1. Y2BiSb3O8Br2 (I4mm): GGA-PBEsol hole effective mass mh* harmonically averaged over directions 0.820 m_e, maximum zone-centre phonon frequency ω_max of the modelled cell 555.3 cm-1, enthalpy of mixing ΔH_mix from the P4/mmm end members YBi₂O₄Br and YSb₂O₄Br -7.337 meV per atom
2. CN₂NbW₂ (P-6m2, hexagonal), Cl_N, 1 in 8: GGA-PBEsol lattice parameter along the a axis 2.923 Å, c lattice constant 8.666 Å, mean dopant–neighbour distance over the 6 closest atoms 2.328 Å, volumetric strain based on volume per atom 3.492 %
3. Ge2PBr (Pmn21), sheet, 2 layers: rSCAN calculated E_gap 1.4 eV
4. tantalum niobium carbide Ta₃Nb₂C₅ (R-3m, rhombohedral): PET-MAD-S 1.6 (machine-learned potential) bulk modulus K 235 GPa